First-principles data

According to r2SCAN-L, a (11-20) slab of Co2NiSi3 (slab thickness ca. 8 Å, Miller indices {110} referred to the underlying cubic lattice) has a work function φ of 4.80 eV.